HSE06 hybrid DFT run on Cr2ReO6 (P4_2/mnm) finished: HSE06 band gap = 1.36 eV
HSE06 hybrid DFT run on Cu2O(SO4) (P-1) finished: HSE06 band gap = 3.51 eV
HSE06 hybrid DFT run on Cs3NiO2(O2)2 (P-1) finished: HSE06 band gap = 2.12 eV
HSE06 hybrid DFT run on EuSO4 (P21/m) finished: HSE06 band gap = 4.23 eV
HSE06 hybrid DFT run on NiInF4 (Amm2) finished: HSE06 band gap = 3.08 eV
HSE06 hybrid DFT run on NaRuO3 (Pnna) finished: HSE06 band gap = 2.13 eV
HSE06 hybrid DFT run on Li2CoS2 (I-4m2) finished: HSE06 band gap = 2.05 eV